DFT results

At the DFT-PBE level, NbMoN2 [Pmm2] shows a mean density of states in a window of roughly ±0.4 eV centred on EF of 0.404 states/eV per atom.
At the SCAN level, AlB2-type YB₂ [P6/mmm] shows a mean density of states in a window of roughly ±0.4 eV centred on EF of 0.289 states/eV per atom.